According to r2SCAN+rVV10, a surface O atom (bonded to 2 Ti, and to Ti of the adsorbate; 1.0 Å below the adsorbate-free surface's top heavy atom) beside the adsorbed product of the step O-H* + TiCl4 → O-TiCl3* + HCl on hydroxylated anatase TiO2(001) surface (4.7 terminal OH/nm²) (at a coverage of 0.78/nm²) (remark: the real surface's full reconstruction is left out; the product may have lower forms) has a d_min(O–Ti) of 1.92 Å, a longest O–Ti bond length of 2.06 Å and a substrate–adsorbate bond distance d(O–Ti) of 1.93 Å.